quaternary Heusler MnRhCoSn [F-43m], (110) surface, 4.3 Å film
functional: DFT-PBEsol
mean density of states in a window of roughly ±0.2 eV centred on EF: 0.954 states/eV per atom
spin polarization ratio near the Fermi energy: -7.19 %
maximum site-projected spin moment: 3.519 Bohr magnetons

V3Cr5 [Im-3m], neutral V vacancy, 32-atom cell, Cr-rich
functional: DFT-r2SCAN
formation enthalpy: 4.50 eV

Ag2ZrCl6 [R-3], (11-20) slab, slab thickness = 9.9 Å
functional: DFT-r2SCAN
remark: doubtful: it includes the strain energy of another functional's geometry
surface energy per unit area: 0.27 J/m²

BaMgY2O5 [Immm], (100) slab, slab thickness = 5.6 Å
functional: TPSS
remark: doubtful: it includes the strain energy of another functional's geometry
surface energy per unit area: 1.29 J/m²

Sr3BeN2O [P4/mmm], neutral Be vacancy, 28-atom simulation cell
functional: DFT (LDA)
remark: doubtful: the moment doesn't fit the electron count, so bands are partly filled on this k-mesh
total spin moment per cell: 1.585 Bohr magnetons
maximum site-projected spin moment: 0.243 Bohr magnetons

TiSi3C4 [P3m1], V substituting for Ti (site 1 of 2), 12.5% V
functional: TASK
total spin moment per cell: 1 Bohr magnetons
maximum site-projected spin moment: 0.498 Bohr magnetons

Sn2WMoS8 [P-6m2], substitutional Cl impurity at the S site (site 2 of 4), dopant: Cl, 12.5%
functional: MS2
total spin moment per cell: 0.919 Bohr magnetons
maximum site-projected spin moment: 0.647 Bohr magnetons

GaAlBi2 [R3m]
functional: DFT-PBEsol
cell volume per atom: 31.9 Å³ per atom